Computed values

gaseous ScCl3(NCMe), name: (acetonitrile)trichloroscandium; binary-encounter-Bethe (BEB) theory on Hartree-Fock orbitals with an ωB97M-V threshold (remark: not checked against measurements; Hartree-Fock's electronic state may differ from DFT's); kiz (Maxwellian, Te = 2 eV) 3.4e-16 m³/s; kiz (Maxwellian, Te = 3 eV) 3.3e-15 m³/s; kiz (Maxwellian, Te = 5 eV) 2.4e-14 m³/s; kiz (Maxwellian, Te = 10 eV) 1.3e-13 m³/s
In-Ga-O in the amorphous phase (In:Ga at. ratio 1:1), In atom (with a share of the trapped electrons; neighbours O at 2.06, 2.12, 2.12 and 2.42 Å; nearest metal In at 3.03 Å; 1.76 Å from the defect) at an O vacancy (charge 0; the missing O was bonded to 3 In; nearest metals In at 1.8 Å, In at 2.0 Å, In at 2.0 Å, Ga at 3.2 Å and In at 3.6 Å); HSE06 ΔSCF on r2SCAN geometries (remark: not checked against measurements; a learned potential made the glass); ΔEB(In 3d) with respect to the pristine-film In average -0.34 eV
the gas-phase dissociative electron attachment e⁻ + Si(CH2tBu)Cl3 → SiCl3 + CH2tBu⁻; r2SCAN-D4//ωB97X-D3(BJ) (remark: not checked against measurements); thermochemical threshold Eth(0 K) 3.53 eV
amorphous multicomponent oxide with In, Ga and Zn cations in a mole ratio of 3:1:1, 98 O atoms, melt-quench model no. 4, without defects; LAK on r2SCAN geometries (remark: such values missed their lab check; a learned potential made the glass); ¹⁷O C_Q magnitude averaged over all sites 3.12 MHz; mean absolute ¹⁷O quadrupolar coupling constant C_Q over the 42 sites coordinated by 3 metal atoms 4.10 MHz; mean absolute ¹⁷O quadrupolar coupling constant C_Q over the 56 sites coordinated by 4 metal atoms 2.39 MHz
layered hexagonal (held flat) Al0.75Sc0.25N with Y on 8.33% of the cation sites, stress-free, one quasi-random Al32Sc12Y4N48 cell; r2SCAN meta-GGA (remark: not checked against measurements); a-axis lattice parameter 3.458 Å; unit-cell edge c 4.351 Å
4H-SiC(0001) with 1 ML of H (one atop each surface Si), (dimethylamino)trimethylsilane adsorbed, surface cell area 0.98 nm²; transition-state theory on ωB97M-V//r2SCAN+rVV10 (remark: not checked against measurements; on the hexagonally stacked one of this polytype's two terraces); 150 °C rate constant for desorption as the intact molecule, as log10(k/s⁻¹) 11.5; 250 °C rate constant for desorption as the intact molecule, as log10(k/s⁻¹) 12.5
gas-phase ion-pair formation e⁻ + ZnH(SiMe3) → ZnH⁻ + SiMe3⁺ + e⁻; CCSD(T)//ωB97X-D3(BJ) (remark: not checked against measurements); thermochemical threshold Eth(0 K) 8.41 eV
the gas-phase dissociative ionization e⁻ + BMeEt → BEt⁺ (rearranged) + CH3 + 2 e⁻; r2SCAN-D4//ωB97X-D3(BJ) (remark: not checked against measurements); thermochemical threshold Eth(0 K) 11.46 eV
vacuum-separated ZrO2 (101) slab containing 2 cation planes and constructed from the tetragonal structure (space group P42/nmc), indices referred to a 3.6 × 3.6 × 5.2 Å cell, in-plane lattice parameters optimized, as-cut areas used, clean surfaces; LDA on r2SCAN+rVV10 geometries (remark: not checked against measurements; the film left that phase as it relaxed, and what it became depends on the search); slab energy in excess of the bulk crystal divided by the total area of both surfaces 0.921 J/m^2; excess energy over the monoclinic bulk crystal (space group P21/c) 708.1 meV per cation; absolute electrostatic potential energy difference between the vacuum regions on either side of the slab 0.00 eV
gas-phase dissociative electron attachment e⁻ + SiMe3(OtBu) → SiMe3⁻ + OtBu; ωB97M-V//ωB97X-D3(BJ) (remark: not checked against measurements); thermochemical threshold Eth(0 K) 4.21 eV
wurtzite AlN:Sc with 50% cation substitution and Sc columns running along the c axis, Al24Sc24N48 cell at its equilibrium lattice parameters; r2SCAN+rVV10; effective CN of Al 4.0; average bond distance of Al to its bonded neighbors 1.907 Å; effective CN of Sc 4.0; average bond distance of Sc to its bonded neighbors 2.095 Å; effective CN of N 3.7; average bond distance of N to its bonded neighbors 1.979 Å
amorphous InGaZnO4, Ga atom (bonded to 4 O; 3.27 Å from the defect) at an O vacancy holding one H (charge +1; as H on metal; the missing O was bonded to 3 In and 1 Ga; nearest metals In at 2.1 Å, In at 2.2 Å, Ga at 2.3 Å, In at 2.3 Å and Ga at 3.3 Å); r2SCAN meta-GGA (remark: such values missed their lab check; a learned potential made the glass; the sign means little, as η is near 1); C_Q (e²qQ/h) of ⁷¹Ga -13.4 MHz; ηQ 0.93
In-Ga-O in the amorphous phase (In:Ga at. ratio 1:2), In atom (with a share of the trapped electrons; neighbours O at 2.22, 2.27, 2.29, 2.31, 2.35 and 2.44 Å; nearest metal Ga at 2.62 Å; 2.78 Å from the defect) at interstitial H (charge -1; as a hydroxyl; nearest metals Ga at 2.3 Å, Ga at 2.6 Å, Ga at 2.7 Å, In at 2.8 Å and Ga at 3.1 Å); LAK ΔSCF on r2SCAN geometries (remark: not checked against measurements; a learned potential made the glass; metals trap two of the electrons, and in HSE06 such forms are almost never as stable as charge +1; includes a lasting rearrangement of the glass; without the cell's charged background, about 0.2 eV higher per unit of positive charge); ΔEB(In 3d) with respect to the pristine-film In average -0.43 eV
Cl substituting for Al at the coincidence interface of NiAl(110) with Si-terminated 3C-SiC(111), most stable site, one solute atom per 1.16 nm², matched at 10:14 surface cells, rotated by 10.9°, SiC strained by 1.4% and -0.6%; r2SCAN meta-GGA (remark: an idealized interface, with no sites tried inside the SiC); shortest Cl–Si interatomic distance involving the solute 2.13 Å; shortest Cl–Ni interatomic distance involving the solute 2.33 Å; net Bader charge of the Cl solute -0.81 e; Hirshfeld-projected local moment on the Cl impurity atom 0.00 μ_B; V_Voronoi of the Cl solute 15.8 Å^3
SiO2 (amorphous, low density), one CO2 molecule, energetically preferred site in one glass model, centered 3 Å from the nearest atom of the unperturbed network, closest approach C–O at 3.01 Å; PBE0-D3(BJ) on r2SCAN+rVV10 geometries (remark: not checked against measurements; the glass is a bond-switching model); binding energy of the dissolved species in the host (free gas as zero, negative if bound) -0.39 eV
gas-phase dissociative electron attachment e⁻ + CF3C≡CF → CF3CC + F⁻, parent molecule: tetrafluoropropyne; r2SCAN-D4//ωB97X-D3(BJ) (remark: not checked against measurements); thermochemical threshold Eth(0 K) 2.33 eV
one copper atom on an unsupported GaS monolayer with one sulfur vacancy on the upper side; RPBE on r2SCAN+rVV10 geometries (remark: not checked against measurements; a trap on the path costs more to leave; from below, a trap on the path costs more to leave; leaving the opening costs more); crossing barrier from the upper face to the lower face, with the landed adatom as initial state 1.48 eV; energy barrier for penetration through the sheet from below, measured from the landing site 0.69 eV
reaction Ru(acac)2(CO)2(g) + 2 SiH(CH3)3(g) → Ru(s) + 2 SiH3OC(CH3)(CHC(CH3)(O))(g) + 7/2 C2H4(g) + CO2(g), acac: acetylacetonate; rev-vdW-DF2 (remark: this method missed its lab check, putting depositions too far uphill); ΔE_elec of reaction 4.74 eV; Gibbs free energy change at 200 °C for gaseous reactants and products each at 1 bar 1.98 eV; Gibbs free energy change at 300 °C for gaseous reactants and products each at 1 bar 1.48 eV; Gibbs free energy change at 400 °C for gaseous reactants and products each at 1 bar 0.99 eV
lone titanium atom on a free-standing one-layer 1T-ZrS2 membrane with two S vacancies, one in each face and as near each other as possible, at the minimum-energy position; r2SCAN+rVV10; atom–sheet distance, measured from the sheet's mid-plane 2.33 Å; QB(Ti) 1.27 e; Hirshfeld spin population of Ti, N↑ − N↓ 0.18 μ_B; N↑ − N↓ 2 μ_B; distance of closest approach between Ti and S atoms 2.31 Å; distance of closest approach between Ti and Zr atoms 2.95 Å
the reaction RhH(PF3)2* → RhH(PF3)* + PF3* on Si-terminated MnP-type RhSi(011) (axes b < a < c); rev-vdW-DF2 (remark: this method puts whole depositions too far uphill); ΔE_rxn (species adsorbed separately) 0.26 eV
wurtzite BeO (#186), Ga on the Be site (Ga_Be), charge state +1; DFT (PBEsol); on-site IFC of Ga (softest axis) 25.7 eV/Å²; on-site IFC of Ga (intermediate axis) 29.0 eV/Å²; on-site IFC of Ga (stiffest axis) 29.0 eV/Å²
gas-phase electron-impact dissociative ionization PbF4 + e⁻ → F⁺ + PbF3 + 2e⁻; ωB97M-V//ωB97X-D3(BJ) (remark: not checked against measurements); thermochemical threshold Eth(0 K) 20.48 eV
unsupported 10-cation-layer slab model of the rutile (P42/mnm) TiO2 (001) surface, 2×2 supercell, 4 HCl adsorbed on each surface per 84 Å² cell; r2SCAN+rVV10 (remark: not checked against measurements); ECoN in cation layer 1 from the surface (mean of both sides) 4.7; ECoN in cation layer 2 from the surface (mean of both sides) 5.4; ECoN in cation layer 3 from the surface (mean of both sides) 5.6; ECoN in cation layer 4 from the surface (mean of both sides) 5.8; ECoN in cation layer 5 from the surface (mean of both sides) 5.8
decomposition AlBrCl3* → AlCl3* + Br* over Al-terminated γ-TiAl(110); rev-vdW-DF2 (remark: this method puts whole depositions too far uphill); ΔE_rxn (species adsorbed separately) -0.34 eV